Computed values

BeHg$_3$Zn$_2$Te$_6$ (beryllium mercury zinc telluride) (Cm), neutral vacancy on the zinc sublattice (V$_\text{Zn}$) (site 1 of 2), 36-atom host supercell, chemical potentials taken from the elemental phases / r²SCAN-L (remark: doubtful: it includes the strain energy of another functional's geometry) / formation enthalpy 1.87 eV
Ge$_2$SbS$_3$ (P$\bar{1}$), neutral vacancy on the sulfur sublattice (V$_\text{S}$) (next to 1 Ge and 2 Sb), 36-atom host supercell, chemical potentials taken from the elemental phases / r²SCAN+SOC (remark: doubtful: it includes the strain energy of another functional's geometry) / formation enthalpy 1.34 eV
Ti$_5$Ru$_6$Zn intermetallic (Immm), neutral vacancy on the ruthenium sublattice (V$_\text{Ru}$) (next to 6 Ru, 6 Ti and 2 Zn), 24-atom host supercell, chemical potentials taken from the elemental phases / r²SCAN / formation enthalpy 2.32 eV
CaCuAl intermetallic (I4/mmm), neutral vacancy on the calcium sublattice (V$_\text{Ca}$), 30-atom host supercell, chemical potentials taken from the elemental phases / PBEsol / formation enthalpy 2.67 eV
BaThP$_2$O$_8$ (C2/c), neutral vacancy on the oxygen sublattice (V$_\text{O}$) (site 2 of 4), 48-atom host supercell, chemical potentials taken from the elemental phases / r²SCAN / formation enthalpy 5.05 eV
ordered Mg$_{0.25}$Cd$_{0.5}$Zn$_{0.25}$O (P2/m), neutral vacancy on the oxygen sublattice (V$_\text{O}$) (next to 3 Cd, 1 Mg and 2 Zn), 32-atom host supercell, chemical potentials taken from the elemental phases / r²SCAN+D3(BJ) / formation enthalpy 3.73 eV
CuGeF6 (P-1), neutral Cu-on-Ge antisite, 32-atom cell, from the pure elements / SevenNet-l3i5 (machine-learned potential) / formation enthalpy 5.76 eV
Cs$_2$NaAsBr$_6$ (Fm$\bar{3}$m), neutral vacancy on the cesium sublattice (V$_\text{Cs}$), 30-atom host supercell, chemical potentials taken from the elemental phases / PBEsol / formation enthalpy 4.75 eV
MgTl2SiTe4 (I-42m), neutral Si vacancy, 32-atom cell, from the pure elements / HSE06 (remark: doubtful: it includes the strain energy of another functional's geometry) / formation enthalpy 2.35 eV
ordered InAs$_{0.2}$Sb$_{0.8}$ (Cm), neutral vacancy on the antimony sublattice (V$_\text{Sb}$) (site 2 of 2), 30-atom host supercell, chemical potentials taken from the elemental phases / MS-B86bl (remark: doubtful: it includes the strain energy of another functional's geometry) / formation enthalpy 2.25 eV
ordered Ga$_{0.625}$Al$_{0.375}$P$_{0.25}$As$_{0.75}$ (Pm), neutral antisite arsenic on the phosphorus sublattice (As$_\text{P}$) (next to 1 Al and 3 Ga), 32-atom host supercell, chemical potentials taken from the elemental phases / r²SCAN+D4 / formation enthalpy 0.16 eV
MgRh$_4$Zn$_2$In intermetallic (P4/mmm), neutral antisite indium on the zinc sublattice (In$_\text{Zn}$) (site 2 of 2), 32-atom host supercell, chemical potentials taken from the elemental phases / PBEsol / formation enthalpy -0.30 eV